Simulation summary

Compound; Case; Theory; Average Born effective charge of Si [e]; Average Born effective charge of Hf [e]; Average Born effective charge of Ce [e]; Average Born effective charge of O [e]
polar orthorhombic (Pca21) HfO₂ with Si on 3.12% of the cation sites and Ce on 3.12% of the cation sites; zero stress, one Hf₃₀SiCeO₆₄ special quasirandom structure (SQS); r2SCAN+rVV10; 4.37; 5.21; 5.44; -2.59